Computed values

| formula | system | functional | remark | core-level Mo 3d5/2 binding energy (from the Fermi level, calibrated to one measured line) [eV] | core-level Mo 3d5/2 binding-energy shift (relative to the substrate's own line) [eV] |
|---|---|---|---|---|---|
| adsorbate-free Mo(110) | surface Mo atom (bonded to 10 Mo, and to O and N of the adsorbate; 0.1 Å above the adsorbate-free surface's top heavy atom) beside intact adsorbed Co(CO)3(NO), 0.89 nm⁻² coverage | RPBE ΔSCF on r²SCAN+rVV10 geometries | its lab check passed, but had no case like this | 227.93 | 0.03 |